{"compound": "GaInSSe", "space_group": "#6", "system": "+0.75% uniaxial strain along [100]", "method": "PBE0@PBE", "computed Eg (direct) [eV]": 2.040}
{"compound": "InGa2AlAs4", "space_group": "Cm", "method": "PET-OMAD-S (machine-learned potential)", "atomic volume [Å³/atom]": 24}
{"compound": "Ni₆PtPd", "space_group": "#123", "method": "optB88-vdW", "heat of formation [eV/atom]": 0.0}
{"compound": "Ni₂GeSi", "space_group": "#26", "method": "PET-OMat-S (machine-learned potential)", "heat of formation [eV/atom]": -0.4}
{"compound": "Pb₆SSe₂Te₃", "space_group": "#12", "method": "PBE0@PBE", "computed band gap [eV]": 1.4}
{"compound": "Se₅Te", "space_group": "#5", "method": "r2SCAN", "computed band gap [eV]": 0.5}
{"compound": "AlGaTi₂", "space_group": "#47", "system": "-1% biaxial strain in the (001) plane", "method": "PBE", "atomic volume [Å³/atom]": 16}
{"compound": "MgO₂", "space_group": "#205", "method": "PBE", "atomic volume [Å³/atom]": 10}